DFT results

LDA run on Mg2SiO4 (space group Cmc21), Nb substituting for Si, 1 in 6 finished: net spin magnetisation per cell = 0.999 Bohr magnetons, largest single-site spin moment (m_max) = 0.649 Bohr magnetons
PET-OMat-S (machine-learned potential) run on Cu1 Hf1 In1 S2 Se1 (space group P21/m) finished: volume = 23.3 Å^3/atom
PBEsol run on Al1 O4 W1 (space group Cmmm), B on the O site (B_{O}) (next to 1 Al and 2 W), doped with 12.5% boron finished: electronic DOS in a window of about ±0.4 eV centered on the Fermi energy = 0.283 states/eV per atom
HSE06 run on Co8 Ni1 Pd2 (space group C2/m) (remark: doubtful: the cell isn't fully relaxed) finished: electronic DOS in a window of about ±0.4 eV centered on the Fermi energy = 0.339 states/eV per atom, spin polarization around the Fermi energy = -32.81 %, largest single-site spin moment (m_max) = 2.346 Bohr magnetons